DD-PBE0 run on hydrogen interstitial in low-density a-InGaZnO4 with a density of 4.75 g cm⁻³, electron chemical potential at the CBM, ½H2 as the reservoir (remark: a learned potential made the glass; the activation energy is too high, to judge by measurements) finished: std. dev. over samples of the combined lowest formation energy and long-range migration barrier, charge +1 = 0.16 eV
HSE06 on r²SCAN geometries run on amorphous Ga-Zn mixed oxide with a molar Ga-to-Zn ratio of 2:1, O atom (bonded to 2 Ga and 1 Zn; 3.16 Å from the defect) at interstitial H (charge -1; as a hydroxyl; nearest metals Ga at 2.5 Å, Zn at 2.5 Å, Zn at 2.5 Å, Ga at 3.0 Å and Ga at 3.0 Å) (remark: such values missed their lab check; a learned potential made the glass; metals trap two of the electrons; includes a lasting rearrangement of the glass) finished: ¹⁷O quadrupole coupling constant (C_Q) = 6.19 MHz
HSE06 on r²SCAN geometries run on InSb (F-43m) with Be on 3.12% of the In sites (4.5×10²⁰ cm⁻³), periodic array of neutral dopants, at the undoped r2SCAN+rVV10 lattice, no spin-orbit coupling (remark: this method missed its lab check) finished: ΔE_BM (pristine host, rigid-band model, equal hole density) = 0.402 eV, hole optical mass from rigid-band filling of the pure host to the same carrier concentration = 0.370 m0, unscreened plasma frequency ħω_p (rigid-band model of the undoped host, same hole density) = 1.30 eV
harmonic transition-state theory on RPBE//rev-vdW-DF2 run on the reaction N2H4* + I* → NH2NH* + HI* on Mo(110) precovered with 5.3 I per nm², 1.12 nm² cell (remark: the layer rearranges into a higher form than its reference, and a lower one may exist; the barrier may be too high, as the path starts above the reactants' lowest state) finished: log10 k_fwd (s⁻¹ per site, unit coverages) at 200 °C = 1.3, log10 k_fwd (s⁻¹ per site, unit coverages) at 300 °C = 3.5, log10 k_fwd (s⁻¹ per site, unit coverages) at 400 °C = 5.0
r²SCAN on r²SCAN+rVV10 geometries run on bare Si0.5Ge0.5(100), with buckled dimers (p(2×2)), C atom (bonded to 3 H and C; one of 2 alike) of intact adsorbed acetylacetone (enol), coverage 0.82 per nm² (remark: one random arrangement of the alloy) finished: initial-state Bader charge of C (no core hole) = 0.03 e, atoms-in-molecules (AIM) charge on C with the core vacancy present and its charge counted = -1.13 e, change in adsorbate Bader electron population from the ground state to the core-hole state (overestimates electron transfer) = 0.26, range (max − min) of C 1s shifts over like atoms in the initial-state approximation = 0.05 eV
rev-vdW-DF2 run on amorphous SiO2 surface model (OH coverage = 4.1 nm⁻²), band of the wag of CH2 bonded to C and N (mixed with the umbrella of CH3 bonded to C; 2 modes per cell) at the reacting site before the step O-H* + (O)2Hf(NEtMe)2* → (O)3Hf(NEtMe)* + HNEtMe (earlier: Hf(NEtMe)4 binds at O-H and loses NEtMe as HNEtMe, then the grafted group loses NEtMe as HNEtMe to another O-H), 1.5 nm² per periodic cell (remark: such values missed their lab check in r2SCAN+rVV10; one small patch, and a learned potential made the glass) finished: intensity-weighted band centre (harmonic) = 1345 cm⁻¹
DD-PBE0 on HSE06 geometries run on GaN (gallium nitride), nitrogen–iron defect pair (N_i–Fe_Ga), charge +1, spin 5/2, about C1 symmetry, nucleus: N with 1 N at 1.25 Å, 2 Ga at 2.01 to 2.09 Å and 1 Fe at 2.03 Å, part of the defect, 2.03 Å from the atom with the most spin (remark: a state with opposed spins is lower; not HSE06's ground state) finished: isotropic part of the nitrogen-14 hyperfine tensor = 2.45 MHz, ¹⁴N dipolar HFCC A_dip (A∥ = A_iso + 2A_dip) = 3.58 MHz, ¹⁴N quadrupole coupling constant e²qQ/h = -1.02 MHz, local spin population from Voronoi analysis = 0.154 electrons
PBEsol on HSE06 geometries run on monoclinic hafnium oxide, titanium–scandium defect pair (Ti_Hf–Sc_Hf), charge 0, spin 1/2, about C1 symmetry, nucleus: Hf with 7 O at 2.03 to 2.22 Å, 2.15 Å from the atom with the most spin (remark: a lower, rearranged state exists; the isotropic part lacks core polarization) finished: ¹⁷⁷Hf isotropic hyperfine parameter a_iso = -12.3 MHz, dipolar ¹⁷⁷Hf hyperfine coupling constant T (A∥ = a_iso + 2T) = -0.32 MHz
HSE06 run on HfZrO4 (HZO) (space group Pc), nitrogen in an interstitial position (N_i), μ_tot(q = +4) = 1 μB, μ_tot(q = +3) = 0 μB, q = +3 in a metastable atomic configuration (remark: one charge is never the lowest (negative U); an unsure charge correction) finished: ΔQ (+4/+3) = 3.11 amu^½ Å, max. atomic displacement, +4/+3 = 0.41 Å
LDA run on B1 MgO in which 1 Mg atoms are replaced by B and 1 O atoms by N, in 16 formula units, clamped single-domain crystal at 0 K, lowest-energy atomic arrangement found, optimized at zero stress, space group Cm, referred to pseudocubic axes a ≤ b ≤ c (remark: the same calculation in r2SCAN+rVV10 missed its lab check; r2SCAN+rVV10 misses the rise in permittivity seen in real (Be,Mg)O films) finished: ⟨ε_s⟩ = 9.81, static dielectric constant along a = 9.57, static κ along the b axis = 9.93, ε_c(0) = 9.93
HSE06 run on Cl on O's site in amorphous In-Ga oxide (In:Ga = 1:5), mean over sites, Fermi level at the conduction band minimum, against ½Cl2 and ½O2 (remark: a learned potential made the glass; not checked against measurements; some of its traps are shallow in r2SCAN, and may ionise in a larger cell) finished: energy of formation for charge state -1 = 3.52 eV
PBEsol on rescaled r²SCAN geometries run on HfN (hafnium nitride) (space group Fm-3m), free-standing [111] nanowire (d = 0.43 nm), 10 atoms per unit cell, composition Hf5N5 finished: smeared DOS at E_F (Fermi level inside the gap) = 0.0191 states/(eV atom)